Compound & System & Theory & Remark & Result \\
\hline
amorphous In-Ga-Zn oxide (In:Ga:Zn = 3:1:1) & In atom (bonded to 6 O at 2.08 to 2.35 Å), defect-free, quenched sample 2 & HSE06 on r2SCAN geometries & such values missed their lab check, which had only other elements; a learned potential made the glass; the sign means little, as η is near 1 & ¹¹⁵In NMR quadrupolar coupling parameter C_Q -220 MHz \\
V_O + N near the interface of a-HfO₂ on a-InGaZn₄O₇ & 1.0 Å from interface 1 on the amorphous HfO₂ side & HSE06 & one site in one model & total spin moment in charge state +2 1 μ_B; length of the shortest bond formed by the N atom, with O, charge state +2 1.347 Å; partial charge of the nitrogen atom from intrinsic atomic orbitals, charge state +2 -0.51 e; largest atomic Hirshfeld spin population, on N, charge state +2 0.60 μ_B \\
V_O near the a-SiO₂/a-InGaZnO₄ interface & 0.8 Å into the amorphous InGaZnO4 from interface 1, total charge +1, reaction: H in the O vacancy → the vacancy + H on a nearby anion & r²SCAN & one path at one site in one model; not checked against measurements & activation energy of the forward reaction 2.10 eV; barrier height for the reverse reaction 0.13 eV; reaction energy ΔEr (EFS − EIS) 1.97 eV \\
clean (110) surface of tungsten & reaction Mo(cht)(CO)3 → C10H7MoO3* + H* (by C-H scission; Mo(cht)(CO)3 = tricarbonyl(cycloheptatriene)molybdenum) at a full inhibitor layer of acetic acid (bound by AcOH → C2H3O2* + ½ H2; 7.4 per nm²), A = 1.48 nm² per cell & optB88-vdW//r2SCAN+rVV10 & not checked against measurements; from a constrained structure, not a true saddle; the inhibitors move aside, over an unknown barrier & saddle-point energy relative to the isolated reactants 6.86 eV; barrier height measured from the adsorbed state 7.64 eV; change in transition-state energy due to the inhibitor (inhibited − uninhibited, most favorable site on each) 11.57 eV \\